First-principles data

## calciborite (CaB2O4), (010) surface, O termination above Ca, from the bulk band edges
HSE results
EA: -0.3 eV

## CsSb2F7(11-1) surface in C2/c, F termination above F, from the bulk band edges
r²SCAN results
EA: 2.2 eV

## Zn3HgSe4 in Pmn2_1, lithium replacing mercury
HSE results
charge-state transition level (0/1-) referenced to the VBM: 0.06 eV
charge-state transition level (0/1-) under the CBM: 1.63 eV

## Ti4C3O(0001) surface in R-3m, a half-occupied layer of O termination above Ti
r²SCAN results
specific surface energy: 1.6 J m⁻²

## Sr2P2S6(010) surface in P2_1/c, S termination above S, from the bulk band edges
r²SCAN results
EA: 2.9 eV

## Y13Gd3O24(001) surface in C2, O termination above YO, from the bulk band edges
HSE results
EA: 0.4 eV

## anatase TiO2, copper at an interstitial site
DD-RSH-CAM results
remark: further charges may be stable
ZPL (e⁻ capture at q = +3): 3.76 eV
relaxation energy E_rel (electron capture, initial charge +3): 1.33 eV
Eem (radiative e⁻ capture, initial charge +3): 2.43 eV
free-to-bound emission linewidth at 300 K (electron capture in charge state +3): 0.82 eV

## Cu2CaO3(100) surface in Pmmn, Cu2CaO3 termination above Cu2CaO3, from the bulk band edges
r²SCAN results
EA: 3.5 eV

## GaAs, interstitial nitrogen (N_i) diffusion, q=0, unpaired electrons: 1
HSE results
migration energy barrier for 3D percolation: 1.27 eV

## Ca4Ir0.25Pt0.75O6 in R-3c, random alloy
r²SCAN results
formation energy per atom: -2.6 eV per atom

## NiW3B3(100) surface in Cmcm, NiW3B3 termination above NiW3B3
r²SCAN results
work function φ: 4.6 eV

## Ba4HfO6 in R-3c, (11-20) surface, ending in 2 Ba over 2 O
r²SCAN results
specific surface energy: 0.7 J m⁻²